Within r2SCAN+SOC, a neutral platinum-site vacancy (11-fold site) in Pt-Al-Sn compound Pt5AlSn [P4/mmm] (28-atom cell, μi = μi(pure element)) (remark: doubtful: it includes the strain energy of another functional's geometry) is found to have a formation energy E_f of 1.3 eV.